With HSE06, we obtain for GdMg$_{3}$N$_{3}$ (P6$_{3}$/mmc) a calculated lowest direct bandgap of 2.86 eV and a calculated band gap in the presence of spin-orbit coupling of 2.48 eV.